Calculated properties

zinc monoxide (ZnO), diffusion of interstitial tin, q=+4 by RPA+ on HSE06's orbitals (remark: r2SCAN's barrier changed by +0.32 eV from the smaller supercell to the larger, so it may not be converged in the cell's size; In r2SCAN another form that isn't compact lies up to 0.3 eV below the one that the barrier counts from; this method missed its lab check) -> migration energy barrier Em within the (0 0 1) plane 1.84 eV
Al (space group Fm-3m), Nb migration by the vacancy mechanism, fcc, on Al's site, paired with a vacancy of Al by DFT (r2SCAN) -> energy barrier for three-dimensional migration 2.08 eV, highest transition state energy for dopant hopping 2.08 eV, activation energy of diffusion 2.72 eV, vacancy formation energy E_f 0.79 eV, solute–vacancy binding energy Eb (Eb > 0 for attraction) 0.15 eV